Q: What does hybrid DFT (HSE06) give for rhombohedral RbScTe2 (R-3m)?
A: The theoretical band gap is 1.38 eV.

Q: What does DFT (r2SCAN) give for the (0001) facet of beta-TeO3?
A: The surface energy is 1.58 J m⁻².

Task: estimate the DFT (r2SCAN) result for orthorhombic La3GaN (Cmcm) (remark: the magnetic order is undecided).
Answer: net spin moment 0.17 μB/atom

Q: What does DFT (r2SCAN) give for orthorhombic Ca2Ir2Al (Immm)?
A: The modulus of rigidity is 44 GPa and the elastic modulus is 116 GPa.

Q: What does DFT (r2SCAN) give for the (310) surface of Be15PtSe16 (C2/m) (remark: perhaps lowered by a distortion)?
A: The surface energy is 0.03 J m⁻².

Task: estimate the DFT (r2SCAN) result for monoclinic LiSr5GdMg5O12 (P21/m).
Answer: incompressibility 112 GPa

Task: estimate the DFT (r2SCAN) result for the (211) facet of cubic MoBe2 (Fd-3m).
Answer: work function 4.39 eV

Task: estimate the r2SCAN+rVV10 result for cubic La4Si3 (I-43d).
Answer: modulus of rigidity 32 GPa and elastic modulus 80 GPa

Q: What does DFT (r2SCAN) give for Hf9Si8N16 (P31m) (no spin)?
A: The ρ_calc is 8.29 g/cm³, the E_coh is 6.58 eV per atom and the N(E_F) is 0.112 per eV per atom.

Task: estimate the DFT-PBEsol result for Y3NiSb3 (P4/nmm).
Answer: ΔE_f -1.06 eV per atom

Q: What does derived from HSE06, and from the study of doping limits (r2SCAN, against HSE06's band edges) give for monoclinic Al2Te3 (Cc)?
A: The energy difference between the n-type and p-type doping limits is 1.82 eV.

Task: estimate the DFT (r2SCAN) result for Zr3NbP8 (Pm).
Answer: modulus of rigidity 78 GPa and elastic modulus 196 GPa

Task: estimate the DFT (r2SCAN) result for a neutral O monovacancy in trigonal AlAsO4 (P3121) (O-rich).
Answer: defect formation enthalpy ΔH_f 3.45 eV

Q: What does r2SCAN+rVV10 give for cubic La3GeC (Pm-3m)?
A: The volume is 26.9 Å³/atom.

Q: What does DD-r2SCANH with spin-orbit coupling give for orthorhombic Zn2GaGeSiAs5 (C2221)?
A: The theoretical band gap is 1.43 eV.

Task: estimate the DFT (r2SCAN) result for the (211) facet of cubic Pb2TiGeO6 (Fm-3m).
Answer: ionisation energy 6.16 eV

Task: estimate the r2SCAN+rVV10 result for a neutral Zn vacancy in K2ZnH2Te (Pmmn) (Zn-rich).
Answer: defect formation enthalpy ΔH_f 0.92 eV

Task: estimate the DFT (r2SCAN) result for Mn2C (Pbcn).
Answer: ρ_calc 6.43 g/cm³, decomposition energy (negative if stable) 25 meV/atom, E_coh 4.74 eV per atom and N(E_F) 0.52 per eV per atom

Task: estimate the DFT (r2SCAN) result for the (010) facet of triclinic Ba6Sr4V6O25 (P1).
Answer: surface energy 0.64 J m⁻²

Task: estimate the learned potential, on a structure that it relaxed and DFT didn't result for the (100) facet of cubic MgIrAl2 (Fm-3m).
Answer: CO adsorption energy from a machine learning potential (structure relaxed with that potential, not DFT) -0.78 eV

Q: What does DFT (r2SCAN) give for tetragonal Ag5V2O8 (P-4)?
A: The ρ_calc is 5.79 g/cm³, the decomposition energy (negative if stable) is 53 meV/atom, the E_coh is 4.36 eV per atom and the N(E_F) is 0.36 per eV per atom.

Task: estimate the DFT (r2SCAN) result for cubic PdInSb (F-43m).
Answer: ρ_calc 8.40 g/cm³, decomposition energy (negative if stable) 34 meV/atom, E_coh 3.42 eV per atom and N(E_F) 0.32 per eV per atom

Task: estimate the DFT (r2SCAN) result for the (310) facet of orthorhombic Zn2PtO4 (Cmm2) (remark: may be polar).
Answer: surface energy 1.51 J m⁻²

Task: estimate the r2SCAN+rVV10 result for orthorhombic Sc2TeS2 (Immm).
Answer: modulus of rigidity 34 GPa and elastic modulus 85 GPa

Task: estimate the the study of a defect in HSE06 (on r2SCAN's structures) result for W incorporated on the Nb sublattice in hexagonal LaNb7O19 (P-6c2).
Answer: dopant donor ionisation energy from the conduction-band edge calculated with HSE06 0.37 eV and HSE06 trap depth of the deepest defect level, relative to the nearest band edge 0.37 eV

Q: What does r2SCAN+rVV10 give for monoclinic K47Mg8Hg2I63 (C2)?
A: The ΔE_f is -1.52 eV per atom.

Task: estimate the DFT (r2SCAN) result for hexagonal Nb5Si3P (P63/mcm).
Answer: ΔE_f -0.69 eV per atom

Task: estimate the r2SCAN+rVV10 result for monoclinic Tl7RuP8O16F16 (C2/m).
Answer: volume 15.8 Å³/atom

Q: What does r2SCAN+U+rVV10 give for the (110) facet of cubic Cu6SnO8 (Fm-3m)?
A: The ionisation energy is 5.97 eV.

Q: What does DFT (r2SCAN) give for orthorhombic NaVB2O6 (Cmc21)?
A: The volume is 15.1 Å³/atom.

Task: estimate the DFT (r2SCAN) result for triclinic Li2Al3AsS4 (P1).
Answer: ΔE_f -1.25 eV per atom

Task: estimate the DFT (r2SCAN) result for orthorhombic Rh2AlB2 (Cmmm).
Answer: ρ_calc 7.95 g/cm³, decomposition energy (negative if stable) 294 meV/atom, E_coh 5.72 eV per atom and N(E_F) 0.37 per eV per atom